First-principles data

At the r2SCAN level, Ba3SrMg4 [P4/mmm] shows a computed band-gap energy of 0.00 eV.
According to r2SCAN shifted to the HSE06 gap, Na2Tl2PdO6 [C2/m] has a zero-frequency electronic refractive index of 2.27, a high-frequency relative permittivity of 5.17, a refractive index at 589 nm of 2.42, an optical birefringence (λ → ∞) of 0.320, a birefringence value (Δn) at λ = 589 nm of 0.393 and a V-number of 11.
According to HSE06, RbLiWO4 [Cc] has a computed smallest direct band-gap energy E_g,dir of 6.49 eV, a computed E_g^SOC of 6.46 eV and a computed minimum direct band gap with spin-orbit coupling of 6.49 eV.
At the r2SCAN level, HgMn4PaS8 [R3m] shows a computed width of the forbidden gap in the insulating spin sub-band of 1.14 eV.
At the HSE06 level, ordered MgSnAs0.5P1.5 [C2] shows a computed band-gap energy of 1.92 eV.
According to r2SCAN+U, LiFeV(P2O7)2 [P1] has an O 2p orbital occupancy per atom of 5.0 and a centre of gravity of the occupied O 2p states with respect to the top of the valence band of -3.57 eV.
According to r2SCAN, V2Mn12P7 [P-6] (remark: metallic, and in good metals electrons carry most of the heat) has a bulk-to-shear modulus ratio of 1.49, a speed of sound (longitudinal) of 6.36 km/s, a transverse speed of sound of 3.78 km/s, an average sound velocity of 4.19 km/s, a Debye temperature of 537 K and an amorphous limit of the lattice thermal conductivity of 1.4 W/m·K.
At the r2SCAN+rVV10 level, C22H24N4O4Zn [P-1] shows a density-of-states mass of conduction electrons of 8.2 m_e, an effective conduction band density of states (300 K) of 5.9e+20 cm^-3, an energy offset of the second conduction band from the first of 0.94 eV, a hole effective mass of 7.1 m_e, a m_h* (DOS) of 6.7 m_e and an effective density of states in the valence band at 300 K of 4.4e+20 cm^-3.
At the r2SCAN+rVV10 level, Na3Nd2SbSe6 [C2/m] shows an average Bader volume of Na of 9.7 Å³, an average Bader volume of Nd of 19.8 Å³, an average Bader volume of Sb of 21.9 Å³ and an average Bader volume of Se of 37.7 Å³.
According to r2SCAN, LiCu3HfSe4 [P-43m] has a density-of-states mass of conduction electrons of 0.51 m_e, an effective conduction band density of states (300 K) of 9.1e+18 cm^-3, an energy offset of the second conduction band from the first of 0.30 eV, a hole effective mass of 1.1 m_e, a m_h* (DOS) of 3.1 m_e and an effective density of states in the valence band at 300 K of 1.4e+20 cm^-3.
At the r2SCAN level, Pd6Zn5Si [Immm] shows an EFG V_zz (Si) of -0.84 ×10²¹ V/m² and a η_Q(Si) of 0.36.
At the r2SCAN+U level, BiMnO4 [Cmcm] shows an average Bader volume of Bi of 17.6 Å³, an average Bader volume of Mn of 7.9 Å³ and an average Bader volume of O of 15.4 Å³.
At the r2SCAN level, La3Ni2Al2 [Pbcm] shows a PDOS(E_F) of lanthanum 5d orbitals per eV per atom of La of 0.84, a PDOS(E_F) of lanthanum 4f orbitals per eV per atom of La of 0.10, a PDOS(E_F) of nickel 3d orbitals per eV per atom of Ni of 0.43 and a PDOS(E_F) of aluminum 3p orbitals per eV per atom of Al of 0.55.
According to r2SCAN, Au5Zn4In [P4/mmm] has an average Bader volume of Au of 20.4 Å³, an average Bader volume of Zn of 11.4 Å³ and an average Bader volume of In of 17.7 Å³.
According to r2SCAN+rVV10, Ag2P2O5F2 [C2/c] has a C11 of 68.6 GPa, a C12 of 27.0 GPa, a C13 of 46.5 GPa, a C22 of 40.1 GPa, a C23 of 33.5 GPa and a C33 of 86.6 GPa.
According to r2SCAN, AgSbSe2 [I41/amd] has an imaginary dielectric function ε_2 (interband only) at 0.5 eV of 65, an imaginary dielectric function ε_2 (interband only) at 0.75 eV of 56, an imaginary dielectric function ε_2 (interband only) at 1 eV of 46, an imaginary dielectric function ε_2 (interband only) at 1.25 eV of 29, an imaginary dielectric function ε_2 (interband only) at 1.5 eV of 17 and an imaginary dielectric function ε_2 (interband only) at 2 eV of 21.
According to r2SCAN+U, Rb3Np2O5F2 [Cmmm] has an average QTAIM charge of Rb of 0.86 e, an average QTAIM charge of Np of 2.63 e, an average QTAIM charge of O of -1.24 e and an average QTAIM charge of F of -0.83 e.
According to HSE06, C14H12N2O3S [P-1] has a computed band-gap energy of 3.28 eV.
According to r2SCAN shifted to the HSE06 gap, Y6MgSn2S14 [P3] has a photon energy at which the direct absorption coefficient reaches 1 μm⁻¹ of 3.00 eV, a computed excess of the optical onset over the energy gap of 0.15 eV, a photon energy at which the direct absorption coefficient reaches 10 μm⁻¹ of 3.62 eV, an α at 589 nm (direct transitions only) of 0.00 per μm and an ideal solar cell efficiency for a 0.5 μm thick absorber with direct absorption only of 4.6 %.
According to r2SCAN+rVV10, CaAgSb [F-43m] has a conduction-band effective mass of 0.38 m_e.
At the r2SCAN level, 2H β-CuSCN shows a density-of-states mass of conduction electrons of 2.2 m_e, an effective conduction band density of states (300 K) of 8.4e+19 cm^-3, an energy offset of the second conduction band from the first of 0.60 eV, a hole effective mass of 1.1 m_e, a m_h* (DOS) of 1.7 m_e and an effective density of states in the valence band at 300 K of 5.6e+19 cm^-3.
According to r2SCAN+rVV10, CsK2AlAs2 [Ibam] has an average Bader volume of Cs of 40.3 Å³, an average Bader volume of K of 25.2 Å³, an average Bader volume of Al of 8.6 Å³ and an average Bader volume of As of 50.0 Å³.
At the r2SCAN level, Au6Zn7 [R-3m] shows an enthalpy of formation of -0.14 eV/atom.
At the r2SCAN level, Mg2CdO3 [Cc] shows an average QTAIM charge of Mg of 1.73 e, an average QTAIM charge of Cd of 1.15 e and an average QTAIM charge of O of -1.54 e.